With r²SCAN+rVV10, we obtain for MoCl5 adsorbed on the clean W(110) surface (molecularly adsorbed at 0.88 per nm²) (remark: at best metastable, as a reacted form is lower in r2SCAN+rVV10) a deformation energy of the surface of 0.39 eV, a deformation energy of the adsorbate of 2.96 eV, an interaction energy of the deformed adsorbate and surface of -9.91 eV, a nonlocal dispersion term of the adsorption energy of -0.92 eV, a zero-point energy change on adsorption of 0.01 eV and a highest harmonic wavenumber of the adsorbate of 331 cm-1.
With LAK, we obtain for orthorhombic IrMo2B2 (Pnnm, no. 58) (r²SCAN geometry, c < a < b setting) a product ρλ of resistivity and mean free path (constant mean free path, along a) of 18.9 ×10⁻¹⁶ Ω m², a product ρλ of resistivity and mean free path (constant mean free path, along b) of 11.6 ×10⁻¹⁶ Ω m², a product ρλ of resistivity and mean free path (constant mean free path, along c) of 16.3 ×10⁻¹⁶ Ω m² and a product ρλ of resistivity and mean free path (constant mean free path, from the conductivity's mean over directions) of 15.0 ×10⁻¹⁶ Ω m².
With r2SCAN, we obtain for substitutional B on the Ti site in amorphous TiN (average over sites) (remark: a learned potential made the glass) a Bader charge of B of 1.92 e, a Bader volume of B of 3.2 Å³, a magnetic moment of B of 0.0 μB and a distance from B to its nearest atom of 1.48 Å.
With B2GP-PLYP-D3(BJ)//ωB97X-D3(BJ), we obtain for the gas-phase dissociative electron attachment e⁻ + GaMe2(OtBu) → GaMe2⁻ + OtBu (remark: not checked against measurements) a thermochemical threshold energy at 0 K of 3.30 eV.
With r²SCAN+rVV10//rev-vdW-DF2, we obtain for the reaction Nb(CH3O)* + H* → Nb* + CH3OH* on Si-terminated NbSi2(10-12) (remark: this method puts whole depositions too far uphill; the surface itself rearranges) a reaction energy (each species adsorbed separately) of 1.70 eV.
With r²SCAN molecular dynamics, we obtain for one impact of a neutral 25 eV Ar atom on bare (-111)-oriented monoclinic HfO2 surface (incident along the normal, on a line that passes 0.83 Å from O 1.0 Å below the top and 1.46 Å from Hf 1.5 Å below the top, slab at 0 K, at the moment of the greatest force on the projectile) (remark: one trajectory, not a mean) a force on the projectile of 30.7 eV/Å, a distance from the projectile to the nearest Hf atom of 1.80 Å, a depth of the projectile (below the host's highest atom, negative above it) of 0.37 Å and a kinetic energy of the projectile of 2.44 eV.
With transition-state theory on optB88-vdW//r²SCAN+rVV10, we obtain for bis(ethylcyclopentadienyl)ruthenium adsorbed on a full inhibitor layer of ethanol (bound by EtOH + OH* → C2H5O* + H2O; 5.6 per nm²), less one molecule per cell, on Cu2O(100) with 5.6 bridging OH per nm² (a model of copper's native oxide) (1.43 nm² cell) (remark: not checked against measurements; with estimated vibrations) a Arrhenius activation energy of molecular desorption (250 °C) of 0.78 eV, a log10 of the rate constant of molecular desorption in s⁻¹ (150 °C) of 8.9, a log10 of the rate constant of molecular desorption in s⁻¹ (250 °C) of 10.7 and a log10 of the rate constant of molecular desorption in s⁻¹ (350 °C) of 11.9.
Calculations on an O atom (in O2; bonded to O, and to 2 Ir of the surface) of reacted O3 (split into O2 (on Ir) and O (on Ir)) on Ir(111)-(2×2) with 0.25 ML of O in fcc sites (adsorbate coverage of 0.98 per nm²) with PBEsol ΔSCF on r²SCAN+rVV10 geometries (remark: other products may be lower) yield a core-level O 1s binding energy (from the Fermi level, calibrated to one measured line) of 531.55 eV.
With HSE06, we obtain for an O vacancy with added N near the interface of monoclinic HfO2(001) on amorphous SiO2 (0.2 Å into the monoclinic HfO2 from interface 1) (remark: one site in one model; the defect moves or rebonds away from this site; a lower electronic state wasn't relaxed; includes a wider rearrangement of the stack; not checked against measurements) a binding energy (positive if bound) relative to a free N atom (Fermi level at the VBM of monoclinic HfO2) of 2.82 eV.
With PBEsol ΔSCF on r²SCAN+rVV10 geometries, we obtain for a C atom (bonded to 3 H and N; one of 4 alike) of intact adsorbed SiH2(NMe2)2 on CoSi2(111) (bare, Si-Co-Si termination) (adsorbate coverage of 0.91 per nm²) (remark: its lab check passed, but had no case like this; partly dissociated, with a bond stretched by over 18%) a core-level C 1s binding energy (from the Fermi level, calibrated to one measured line) of 285.26 eV.
With transition-state theory on rev-vdW-DF2//r²SCAN+rVV10, we obtain for the reaction MoCl5 → MoCl4* + Cl* at a full inhibitor layer of butylphosphonic acid (bound by BuPO3H2 → PC4H10O3* + ½ H2; 5.4 per nm²) on clean (111) surface of copper (surface cell area 1.48 nm², p = 10 Pa) (remark: not checked against measurements; a higher saddle may lie on the way; a lower path may exist; from a constrained structure, not a true saddle; the inhibitors move aside, over an unknown barrier; the top may be a constrained point on the way into the layer; with estimated vibrations) a log10 of the reverse rate constant in s⁻¹ (400 °C) of 5.4.
With r²SCAN + Boltzmann transport with a constant mean free path, we obtain for Ta5Ga3 (I4/mcm) (r2SCAN structure) (remark: this method missed its lab check; so anisotropic that a polycrystal's value can lie far from the mean) an ordinary weak-field Hall coefficient at 295 K (negative if electron-like) (field along a) of 6.34 ×10⁻¹⁰ m³/C, an ordinary weak-field Hall coefficient at 295 K (negative if electron-like) (field along c) of 2.99 ×10⁻¹⁰ m³/C and an ordinary weak-field Hall coefficient at 295 K (negative if electron-like) (averaged over directions) of 5.22 ×10⁻¹⁰ m³/C.